Computed values

A (11-20)-oriented surface of intermetallic Mg4Pt2PdAg [#166] (6.7 Å thin film) was studied in r2SCAN, where its calculated bandgap energy equals 0.00 eV.
Within r2SCAN, the (11-20) surface of CsCdTlCl6 [P312] (10.2 Å film) is found to have a calculated bandgap energy of 2.35 eV.